Simulation summary

Within DFT-HSE06, AlIn₄PAs₄ in Imm2 (uniaxial [100] strain of +3%) is found to have a theoretical band gap of 0.82 eV. Within EAM (force field), Co₆MoTa in P4/mmm is found to have a bulk modulus of 186 GPa. Within WC, PtRu₂Sc₃ in Cmmm (at the lattice parameters of Sc₃Ru₂Ni) is found to have a density of states within about 0.2 eV of the Fermi level of 0.419 states/eV per atom. Within r2SCAN+D3(BJ), Sb₂O₃ in P2₁/c (biaxially strained by -2.4% in the (010) plane) (remark: doubtful: it relaxed to a cell whose proportions differ from the given one's by over 8%) is found to have a lowest optical phonon at the zone centre (negative if imaginary) of 17.76 cm⁻¹. Rb2ZrClI3Br2 in Cm (+3% uniaxial strain along [001], other dimensions held) was studied in DFT (LDA), where its energy relative to the unstrained cell equals 2.429 meV/atom and its uniaxial stress, positive in tension equals 0.766 GPa. Within DFT-PBEsol, Y2TeH4 in R-3m (remark: doubtful) is found to have a mean electron effective mass of 0.56 m_e. Within DFT-PBEsol, CuCo₃NbTa in R3m (remark: without LO-TO splitting) is found to have a highest zone-center phonon frequency of 393 cm-1. Pd₂Pt in Cmcm (uniaxial [001] strain of -4.5%) was studied in DFT-r2SCAN, where its density of states within about 0.2 eV of the Fermi level equals 1.691 states/eV per atom, its energy relative to the unstrained cell equals 5.277 meV/atom and its uniaxial stress, positive in tension equals -2.320 GPa. Within DFT-r2SCAN, Mo₅W in Cmmm is found to have a phonon-limited resistivity at 300 K of 5.9 μΩ cm. In experiments on unstrained LuLaO3 (perovskite, Pnma), the optical gap is 5.6 eV. Within HSEsol, LuLaO₃ in Pnma (uniaxial [100] strain of +1%) is found to have a theoretical band gap of 6.22 eV. Ti₂ZrLuP₂ in I4mm was studied in MACE-MPA-0 (machine-learned potential) (remark: without LO-TO splitting), where its highest zone-center phonon frequency equals 331 cm-1. Zn₄SeSPo₂ in I-4 (ε = +3% along [110], all other strain components zero) was studied in DFT-HSE06, where its lowest optical phonon at the zone centre (negative if imaginary) equals 53.54 cm⁻¹. BiSb3Si2O10 in P1 was studied in DFT-PBEsol, where its static dielectric constant equals 32.3. W₅AlTa₄ in P4/mmm was studied in DFT-r2SCAN, where its density of states within about 0.2 eV of the Fermi level equals 0.672 states/eV per atom. Within SevenNet-0 (machine-learned potential), TcLiF₆ in Fm-3m is found to have a shear modulus (Hill average) of 6.08 GPa, a Young's modulus (Hill average) of 17.01 GPa, an elastic constant C11 of 30.04 GPa, an elastic constant C12 of 27.22 GPa, an elastic constant C44 of 14.20 GPa and a Poisson's ratio (Hill average) of 0.399. Within G0W0+BSE, ZnMg₂O₃ in I4/mmm (ε = +2.4% along [110], all other strain components zero) is found to have a refractive index at 589 nm with excitons of 1.878. Ge₂C in I-4m2 was studied in GFN1-xTB (tight binding), where its volume equals 16.1 Å³/atom. Ga₂Zn₂YSr in P-3m1 was studied in PET-OMat-S (machine-learned potential), where its volume equals 22.9 Å³/atom. C₂BrNO in P-1 was studied in rVV10, where its lowest optical phonon at the zone centre (negative if imaginary) equals 38.57 cm⁻¹. MnSnBa₂O₆ in Fm-3m was studied in DFT-PBEsol (remark: not the ground state), where its volume equals 12.7 Å³/atom. Within DFT-HSE06, Ca₂SrSe₃ in P-3m1 is found to have a theoretical smallest direct gap of 3.915 eV. Within PBEsol+SOC, Ag₄PdRh in Pmmm is found to have a net magnetic moment of 0.09 μB/atom. AuTa in Pmma was studied in vdW-DF3-opt1, where its density of states within about 0.2 eV of the Fermi level equals 0.732 states/eV per atom and its mean Fermi velocity equals 4.756 10⁵ m/s. Within DFT-HSE06, ZnHg₂Cd₂Te₅ in Cm is found to have a formation energy of -0.47 eV/atom.